Simulation summary

formula & space group & system & theory & remark & result \\
\hline
In atom dissolved interstitially in amorphous TaB2 & - & relaxed from the largest voids, mean over sites & DFT (r2SCAN) & this method missed its lab check; a learned potential made the glass; other atoms move most in some hops; single hops understate the barrier to diffusion & lowest barrier for a single hop 2.30 eV; saddle-point energy of the lowest-barrier hop relative to bulk In 6.03 eV \\
α-aluminum fluoride & - & vanadium incorporated on the Al sublattice & DD-RSH-CAM & less sure for a partly filled d or f shell; the carriers may be the host's own; a charge may not be stable; the host's gap may be too wide; this method missed its lab check & (+/2+) defect level above the top of the valence band 2.30 eV; (+/2+) defect level below the bottom of the conduction band 13.22 eV \\
single Co adatom at a triangular-microfacet step edge (B step) on the (0001) face of Zr & - & - & DFT (PBEsol) & the same calculation in r2SCAN+rVV10 missed its lab check on barriers; a lower route may have been missed; functionals disagree on its spin & terrace hopping barrier, upper terrace 0.318 eV \\
Zn2SnO4 (P4122) with Mo on 6.25% of the Zn sites (1.5×10²¹ cm⁻³) & - & periodic array of neutral dopants, site beside 6 O, at the undoped r2SCAN lattice, no spin-orbit coupling & DFT (r2SCAN) & not checked against measurements & net magnetic moment per dopant 3.01 μB; local magnetic moment of Mo 2.50 μB; mag. moment on the atoms bonded to Mo 0.13 μB \\
the gas-phase dissociative electron attachment e⁻ + MgPh2 → MgPh + Ph⁻ & - & - & r2SCAN-D4//ωB97X-D3(BJ) & not checked against measurements & 0 K thermochemical limit for the reaction 1.90 eV \\
surface step Si2H6* → SiH3SiH2* + H* on the Ni termination of δ-Ni2Si(100) (cell axes b < a < c) covered beforehand with 2.9 PF3 per nm² & - & 1.05 nm² cell & harmonic transition-state theory on RPBE//rev-vdW-DF2 & the layer rearranges into a higher form than its reference, and a lower one may exist & log10 of the reverse rate constant in s⁻¹ at 300 °C, per site at unit coverages 11.6; log10 of the probability of reaction per impinging gas molecule at 300 °C, provided the layer does not block it 0.0 \\
gaseous TaCl4(OEt) & - & name: tetrachloro(ethoxo)tantalum & binary-encounter-Bethe (BEB) theory on G0W0 levels//ωB97X-D3(BJ) & not checked against measurements & Maxwellian electron-impact ionization rate coefficient at Te = 2 eV 4.3e-16 m³/s; Maxwellian electron-impact ionization rate coefficient at Te = 3 eV 4.3e-15 m³/s; Maxwellian electron-impact ionization rate coefficient at Te = 5 eV 3.1e-14 m³/s; Maxwellian electron-impact ionization rate coefficient at Te = 10 eV 1.7e-13 m³/s \\
reaction Hf(MeCp)2(CH3)* → Hf(MeCp)(CH3)* + (MeCp)* on Si-terminated HfSi(210) (axes b < c < a) & - & - & harmonic transition-state theory on RPBE//rev-vdW-DF2 & - & log₁₀ of the forward rate constant kf (s⁻¹) at 200 °C 9.8; log₁₀ of the forward rate constant kf (s⁻¹) at 300 °C 10.3; log₁₀ of the forward rate constant kf (s⁻¹) at 400 °C 10.7; log10 of the reverse rate constant in s⁻¹ at 300 °C, per site at unit coverages 2.9 \\
non-crystalline In-Zn oxide of metal composition In:Zn = 2:1 & - & O atom (bonded to 3 In and 1 Zn; 3.48 Å from the defect) at interstitial H (charge -1; as a hydroxyl; nearest metals Zn at 2.4 Å, Zn at 2.6 Å, In at 2.7 Å, In at 2.8 Å and In at 2.8 Å) & DFT (r2SCAN) & such values missed their lab check; a learned potential made the glass; it may ionize in a larger cell; metals trap two of the electrons, and in HSE06 such forms are almost never as stable as charge +1 & ¹⁷O NMR quadrupolar coupling parameter C_Q -1.38 MHz; asymmetry ηQ of the quadrupole coupling tensor 0.58 \\
surface step H2* → 2 H* over the Si-terminated (112) facet of the tetragonal polymorph of WSi2 carrying 8.0 Cl per nm² & - & 1.24 nm² cell & RPBE//rev-vdW-DF2 & the layer has a lower arrangement that the search missed; the surface itself rearranges; may include a further rebuilding of the surface; the saddle is mainly another motion than the bond's breaking; it binds differently on the clean surface & change in apparent activation energy relative to the clean surface, both measured from the gas phase 0.27 eV \\
α-cristobalite SiO2(101) slab bearing 4.9 single silanols (≡Si-OH) per square nanometer of surface & - & gain peak (mostly the O-H stretch of weakly hydrogen-bonded OH bonded to Si) in the infrared difference spectrum (after less before, reacting groups only, field normal to the surface, 20 cm-1 line width) of the step Ga-O-H* + HfCl4 → Ga-O-HfCl3* + HCl (earlier: GaMe3 binds at O-H and loses Me as CH4, then H2O replaces the grafted group's Me with OH, releasing CH4 (twice)), 1.6 nm² cell & r2SCAN+rVV10 & such values missed their lab check in r2SCAN+rVV10; the product may have lower forms & harmonic frequency 3742 cm-1 \\
zinc-blende InP & F-43m & vacancy of In next to interstitial H, charge -1, spin 1/2, about Cs symmetry, nucleus: P with 4 In at 2.56 to 2.57 Å, 4.05 Å from the atom with the most spin & PBEsol on HSE06 geometries & - & spin density integrated over the atom's Voronoi cell 0.045 electrons \\